Computed values

1. Mn$_{2}$PtAl$_{3}$ intermetallic (space group Pmmm), spiral magnetic structure, 90° turn angle: DFT-LDA D(E) averaged from about 0.4 eV below to about 0.4 eV above E$_{F}$ 0.637 states/eV per atom, maximum spin magnetic moment on a single atom 1.642 Bohr magnetons